Task: estimate the HSE06-D3(BJ)//r2SCAN+rVV10 result for MoCl5 adsorbed on a full inhibitor layer of (dimethylamino)trimethylsilane (bound by SiMe3(NMe2) + H* → SiC3H9* + C2H7N; 2.8 per nm²) on amorphous SiO$_2$ film surface with an areal OH density of 4.1/nm² (1.45 nm² cell) (remark: not checked against measurements; one patch of a glass that a learned potential made; the slab has a lower form).
Answer: adsorption energy for molecular (undissociated) adsorption, negative if favourable -0.73 eV

Task: estimate the optB88-vdW//r2SCAN+rVV10 result for (2,4-dimethylpentadienyl)(ethylcyclopentadienyl)ruthenium adsorbed on a full inhibitor layer of 3-hexyne (bound by hexyne → C6H9* + ½ H2; 3.2 per nm²) on bare Ru(0001) slab (1.57 nm² cell) (remark: not checked against measurements).
Answer: adsorption energy for molecular (undissociated) adsorption, negative if favourable -0.88 eV